DFT results

SrCr(AsO₄)₂ (C2/m, no. 12)
functional: r²SCAN+U
distance to the next valence band of its spin: 0.23 eV

Ta3RuRh2 (P4/mmm)
functional: r²SCAN
interband ε2 (3 eV): 24
interband ε2 (5 eV): 12

Ba₂MgAg₃In₄ (P4̄m2, no. 115)
functional: r²SCAN
width of hyperbolic range: 0.00 eV
mean interband ε2 from 800 to 2500 nm: 29

YMgGa₄ (P6̄m2, no. 187)
functional: r²SCAN
states at the Fermi level: 0.26 per eV per atom

KIrF6 (R-3), 193Ir Mössbauer spectrum
functional: r²SCAN
isomer shift against Ir metal (Ir): -0.38 mm/s

RaGaAlO₄ (P321, no. 150)
functional: r²SCAN
mean electron effective mass: 0.39 electron masses

Mg₂In₃Sn (Fmmm, no. 69)
functional: r²SCAN
colour CIELAB (L*): 94
colour CIELAB (a*): -1
colour CIELAB (b*): 5
colour CIELAB (C*): 6

SnNb2O6 (R3)
functional: r²SCAN
calculated band gap: 2.52 eV
measured: SnNb2O6 (C2/c): optical gap 2.3 eV (powder, diffuse reflectance)

Ga2MoO6 (P42/mnm)
functional: r²SCAN
mean Bader charge (Ga): 2.06 e
mean Bader charge (Mo): 2.94 e
mean Bader charge (O): -1.18 e

Ti₂Mn₃Ru (P6₃/mmc, no. 194)
functional: r²SCAN
nearest neighbours (Mn–Mn): 2.36 Å
nearest neighbours (Mn–Ru): 2.51 Å
nearest neighbours (Ti–Mn): 2.86 Å

K₂PaS₃ (C2/m, no. 12)
functional: r²SCAN+rVV10 shifted to the HSE06 gap
refractive index at long wavelengths: 2.05
electronic permittivity: 4.18
refractive index at 589 nm: 2.13
birefringence at long wavelengths: 0.085
birefringence at 589 nm: 0.099
onset of direct absorption at 1 per μm: 2.40 eV

AgF3 (Pnma)
functional: r²SCAN
energy above hull: 0.0 meV/atom
density: 4.41 g/cm³

MgMn(OH)2Cl2 (P3m1)
functional: HSE06
sizes of the largest moments within atomic spheres (Mn): 4.22 μB

AgSnF5 (C2/c)
functional: r²SCAN
gap slope with pressure: 188 meV/GPa
calculated gap slope with log volume: -1.40 eV
calculated least direct gap slope with log volume: -1.40 eV
hydrostatic bulk modulus: 7.4 GPa

LaPdScTe₃ (P2₁/m, no. 11)
functional: r²SCAN+rVV10
elastic constant (C44): 28.1 GPa
elastic constant (C55): 15.9 GPa
elastic constant (C66): 44.8 GPa
elastic constant (C15): -8.8 GPa
elastic constant (C25): -5.5 GPa
elastic constant (C35): 0.0 GPa

La₂RhGa₄Sn₂ (I4/mmm, no. 139)
functional: r²SCAN
absorption of a small sphere in water (400 to 700 nm): 13 μm²/μm³
absorption of a small sphere in water (700 to 1350 nm): 4.3 μm²/μm³